| crystal | space group | case | functional | remark | result | measured |
|---|---|---|---|---|---|---|
| orthorhombic LuScNi2Ga4 | No. 38 | - | MVS | - | average DOS within approximately ±0.4 eV of the Fermi level 0.363 states/eV per atom | - |
| CaMgPt2Al | I-4m2 | - | rev-vdW-DF2 | doubtful: it includes the strain energy of another functional's geometry | heat of formation -0.87 eV per atom | - |
| rhombohedral V4Mo3 | No. 166 | Mn substitutional on vanadium (Mn_V) (site 1 of 2), site fraction 1/16 | r2SCAN | - | a 4.275 Å; lattice parameter c 18.66 Å; ⟨dNN⟩ (dopant site, 14-fold coordination) 2.789 Å; atomic volume change ΔΩ/Ω0 -0.647 % | - |
| monoclinic SrSnP2O8 | No. 12 | Si substitutional on P (Si_P), site fraction 1/6 | HSE06 | - | theoretical widest DOS gap near the Fermi level EF 3.618 eV; theoretical ε(lowest unoccupied) − ε(highest occupied) 2.249 eV; net spin magnetisation per cell 1 μ_B; largest single-site spin moment (m_max) 0.724 μ_B | undoped SrSnP2O8 (phase not stated): optical gap 3.76 eV (UV absorption edge, UV-Vis absorption) |
| tetragonal ScZrIn | No. 107 | - | PBEsol | - | lowest zone-centre optic mode frequency (negative when imaginary) 129.2 cm-1 | - |
| tetragonal HfCo4Ga3 | No. 123 | - | TM | - | average DOS within approximately ±0.4 eV of the Fermi level 0.640 states/eV per atom | - |
| orthorhombic LiCaAs | No. 62 | (001) surface plane, film 3.9 angstroms in thickness | HSE06 | - | γ_surf 0.74 J/m^2 | - |
| tetragonal Co4AgAl5 | No. 123 | In substitutional on Ag (In_Ag), site fraction 1/4 | PBEsol | - | a 2.807 Å; lattice parameter c 15.75 Å; ⟨dNN⟩ (dopant site, 12-fold coordination) 2.904 Å; atomic volume change ΔΩ/Ω0 1.796 % | - |
| Sc3ZnO | Pm-3m | - | r2SCAN+rVV10 | - | average DOS within approximately ±0.4 eV of the Fermi level 0.430 states/eV per atom | - |
| monoclinic TiNb2WC2 | No. 6 | Si substitutional on C (Si_C) (next to 5 Nb and 1 Ti), site fraction 1/8 | r2SCAN+D3(BJ) | - | average DOS within approximately ±0.4 eV of the Fermi level 0.490 states/eV per atom | - |
| rhombohedral Ca3Zn5Ru2O12 | No. 155 | - | HSE06 | - | largest single-site spin moment (m_max) 1.552 μ_B | - |
| orthorhombic Pb2SBr2 | No. 63 | 2D form, 1L | r2SCAN+rVV10 | - | mean nearest-neighbor separation 2.879 Å; geometric thickness (center to center of the outermost atoms) 4.914 Å; a 4.127 Å; lattice parameter b 11.38 Å | - |
| rhombohedral Mn3Sn2S2 | No. 166 | neutral Sn vacancy (V_Sn) (6-fold site), 28-atom cell, μi = μi(pure element) | LDA | doubtful: it includes the strain energy of another functional's geometry | formation energy E_f 2.66 eV | - |
| tetragonal LiAg2NbSe4 | No. 111 | neutral Se-on-Nb antisite (Se_Nb), 32-site supercell | r2SCAN | - | mean outward displacement of first-shell atoms from the defect site 0.098 Å; maximum host-atom displacement 0.100 Å | - |
| tetragonal La2AsTe | No. 123 | (110) surface plane, film 12.5 angstroms in thickness | r2SCAN+SOC | - | γ_surf 0.48 J/m^2 | - |
| MgCN2 | R-3m | Se substituting for Mg, 6.25% Se | HSE06 | - | theoretical widest DOS gap near the Fermi level EF 3.234 eV; theoretical ε(lowest unoccupied) − ε(highest occupied) 3.234 eV | - |